First-principles data

## CeEuNi2Sn4 (space group Amm2, orthorhombic)
r²SCAN results
plasma frequency: 3.01 eV
v_F,rms: 3.67 ×10⁵ m/s
figure of merit ρ_0λ: 21.7 ×10⁻¹⁶ Ω m²
min. plasma freq.: 2.50 eV
maximum plasma frequency: 3.37 eV
product of bulk resistivity and mean free path (ρ_0λ) along the optimal axis: 17.4 ×10⁻¹⁶ Ω m²

## ZrW3Fe8 (space group P3m1, trigonal)
r²SCAN results
plasma frequency: 2.27 eV
v_F,rms: 1.65 ×10⁵ m/s
figure of merit ρ_0λ: 19.0 ×10⁻¹⁶ Ω m²
min. plasma freq.: 2.09 eV
maximum plasma frequency: 2.36 eV
product of bulk resistivity and mean free path (ρ_0λ) along the optimal axis: 18.0 ×10⁻¹⁶ Ω m²

## Ca3AgIn (space group Cmcm)
r²SCAN results
plasma frequency: 3.98 eV
v_F,rms: 5.22 ×10⁵ m/s
figure of merit ρ_0λ: 17.4 ×10⁻¹⁶ Ω m²
min. plasma freq.: 3.32 eV
maximum plasma frequency: 4.43 eV
product of bulk resistivity and mean free path (ρ_0λ) along the optimal axis: 14.6 ×10⁻¹⁶ Ω m²

## Ba2AgZn6Ga (space group C2/m)
r²SCAN results
plasma frequency: 3.37 eV
v_F,rms: 4.65 ×10⁵ m/s
figure of merit ρ_0λ: 21.5 ×10⁻¹⁶ Ω m²
min. plasma freq.: 2.67 eV
maximum plasma frequency: 3.92 eV
product of bulk resistivity and mean free path (ρ_0λ) along the optimal axis: 16.4 ×10⁻¹⁶ Ω m²